1. PbGe2F6 [C2/m]: r²SCAN a 9.977 Å, length of lattice vector b 6.806 Å, unit-cell parameter c 4.558 Å
2. Ga2InAsSb2 [Cm, No. 8]: PET-OMat-S (machine-learned potential) Voigt–Reuss–Hill shear modulus 25.70 GPa, aggregate Young's modulus Y (VRH) 64.61 GPa, Poisson's ratio ν_H in the Hill approximation 0.257, empirical-model Hv 3.880 GPa, polycrystalline P-wave velocity 3.845 km/s, polycrystalline transverse sound velocity 2.199 km/s